Crystal & Symmetry & Theory & Volume [Å³/atom] \\
\hline
MoFe$_{2}$Pt & #119 & r2SCAN & 13.6 \\